DFT results

TaMnCoAl in F-43m / HSE06 + SOC / number density of carriers of each sign without doping at 900 K: 1e+17 cm^-3
Ca3Ga5 in Cmcm / HSE06 + SOC / number density of carriers of each sign without doping at 300 K: 3.1e+21 cm^-3 / number density of carriers of each sign without doping at 600 K: 3.1e+21 cm^-3 / number density of carriers of each sign without doping at 900 K: 3.2e+21 cm^-3